DFT results

- Sc,P co-doped antipolar orthorhombic Pbca Hf₀.₅Zr₀.₅O₂ with 6.25% Sc and 6.25% P on the cation sites, cell and ions relaxed to zero stress, single Hf₁₄Zr₁₄Sc₂P₂O₆₄ SQS cell: r²SCAN+rVV10 effective coordination number around P 4.0, mean P bond length 1.563 Å, effective coordination number around O 3.1, mean O bond length 2.055 Å